Calculated properties

| compound | space group | theory | bulk modulus B0 [GPa] |
|---|---|---|---|
| LaAuAsH | P3m1 | r2SCAN meta-GGA | 84 |
| Ta3MoW4B4 | Amm2, #38 | PET-OMat-S (machine-learned potential) | 282 |
| VMo2C2 | R-3m, #166 | GGA-PBEsol | 300 |
| Ag2ZnSnS4 | Pmc21 | PET-OMat-S (machine-learned potential) | 49 |
| In4GaAsSb4 | R3m, #160 | PET-OMAD-S (machine-learned potential) | 45 |
| MgHg2S3 | Imm2, #44 | PET-MAD-S 1.6 (machine-learned potential) | 55 |
| Ga2Al3BSb5As | Cm, #8 | MACE-MPA-0 (machine-learned potential) | 55 |
| Ti3NbAl8 | Cm, #8 | MACE-MPA-0 (machine-learned potential) | 132 |
| In3GaAl4N6P2 | Cm, #8 | PET-OMAD-S (machine-learned potential) | 134 |
| In2TeSe | P6_3mc, #186 | MACE-MPA-0+D3(BJ) (machine-learned potential) | 25 |
| Au3Ag2In | Pmmn, #59 | PET-MAD-S 1.6 (machine-learned potential) | 95 |
| Li2BaCd2Ge2 | R-3m | PET-MAD-S 1.6 (machine-learned potential) | 38 |
| Cu3Ag6Pd3Sn4 | Cm | SevenNet-0 (machine-learned potential) | 97 |
| K2LaO6At | Fm-3m, #225 | PET-MAD-S 1.6 (machine-learned potential) | 98 |
| Hf8Ni4As3P | Cm, #8 | MACE-MPA-0 (machine-learned potential) | 146 |
| Ni6AuAg3InSn | P3m1, #156 | r2SCAN meta-GGA | 122 |
| Fe2Zr3Si4 | C2/m, #12 | GGA-PBEsol | 171 |
| Y5Sc3As8 | R-3m | GGA-PBEsol | 86 |
| Pt3RhNi2Al6 | I4mm, #107 | GGA-PBEsol | 181 |
| CsYLuBr7 | Amm2, #38 | r2SCAN meta-GGA | 30 |
| ZrMnGe | I4/mmm | GGA-PBEsol | 156 |
| Be2SnSiSb3As | P1, #1 | GGA-PBEsol | 60 |
| Sc6IrO12 | R-3, #148 | HSE06 hybrid DFT | 178 |
| Y2NiGe2 | C2/m, #12 | PET-OMat-S (machine-learned potential) | 90 |
| Y6In2NO | Fm-3m, #225 | GGA-PBEsol | 92 |
| Ag3Al5 | Cm | EAM (force field) | 99 |
| Y6ScInN8 | P2/m, #10 | PET-OMat-S+D3(BJ) (machine-learned potential) | 167 |
| Mg2ZrO4 | C2/m, #12 | GGA-PBEsol | 135 |
| ScZrSe3 | P-6c2, #188 | r2SCAN meta-GGA | 47 |
| Sc3Zn4SnSi | P-6 | GGA-PBEsol | 95 |
| La2Ni2Au | Cmmm | HISS | 78 |
| SrNiZnGe2 | F222, #22 | GGA-PBEsol | 81 |